First-principles data

Task: estimate the r²SCAN molecular dynamics result for one impact of a neutral 25 eV Ar atom on initially clean buckled-dimer Si(100)-p(2×2) with 10.2 Cl atoms added per nm² (incident along the normal, on a line that passes 1.55 Å from Cl 0.7 Å below the top and 1.81 Å from Cl 1.9 Å below the top, slab at 0 K) (remark: one trajectory, not a mean).
Answer: final Ek(remaining atoms) at t = 506 fs 5.21 eV, increase in potential energy at the end of the 506 fs run 8.12 eV and energy dissipated by the damping representing the surrounding solid by the end of the 506 fs run 9.51 eV

Q: What does r²SCAN molecular dynamics give for one impact of a neutral 6.8 eV Xe atom on bare Pt(111) (incident at 30° from the normal, on a line that passes 1.00 Å from Pt at the top and 1.90 Å from Pt at the top, slab at 0 K) (remark: one trajectory, not a mean)?
A: The final Ek(remaining atoms) at t = 406 fs is 1.82 eV, the increase in potential energy at the end of the 406 fs run is 1.36 eV and the energy dissipated by the damping representing the surrounding solid by the end of the 406 fs run is 1.56 eV.

Task: estimate the r²SCAN molecular dynamics result for one impact of a neutral 5 eV F atom on rearranged form of amorphous SiO2 with F (incident along the normal, aimed at a point 0.1 Å from the highest Si atom, on a line that passes 0.89 Å from F 0.8 Å above the top and 0.10 Å from Si 0.4 Å below the top, slab at 0 K) (remark: one trajectory, not a mean; a learned potential made the glass).
Answer: final Ek(remaining atoms) at t = 236 fs 2.90 eV, increase in potential energy at the end of the 236 fs run 1.45 eV and energy dissipated by the damping representing the surrounding solid by the end of the 236 fs run 0.61 eV

Q: What does r²SCAN molecular dynamics give for one impact of a neutral 5 eV H atom on bare W(110) surface (normal incidence, aimed 0.1 Å from the topmost W atom, impact parameters 0.10 Å to top-layer W and 1.48 Å to W lying 2.1 Å below the top, slab temperature 0 K) (remark: one trajectory, not a mean; leaves out the loss to the electrons, which may be larger)?
A: The final Ek(remaining atoms) at t = 74 fs is 0.01 eV, the increase in potential energy at the end of the 74 fs run is 0.07 eV and the energy dissipated by the damping representing the surrounding solid by the end of the 74 fs run is 0.00 eV.